Calculated properties

[r²SCAN] Ni2IrGa (P4/mmm): nearest neighbours (Ir–Ga) = 2.55 Å, nearest neighbours (Ni–Ni) = 2.55 Å
[r²SCAN] KNiRhS₃ (P2₁/m, No. 11): nearest neighbours (Ni–S) = 2.18 Å, nearest neighbours (Rh–S) = 2.37 Å, nearest neighbours (K–S) = 3.18 Å
[r²SCAN] Y2NiRhB2N2 (P-4m2): nearest neighbours (B–N) = 1.48 Å, nearest neighbours (Ni–B) = 2.15 Å, nearest neighbours (Rh–B) = 2.15 Å, nearest neighbours (Y–N) = 2.33 Å
[r2SCAN+U] Rb₃Ba₂NpO₆ (C2/m, No. 12): nearest neighbours (Np–O) = 2.17 Å, nearest neighbours (Ba–O) = 2.69 Å, nearest neighbours (Rb–O) = 2.85 Å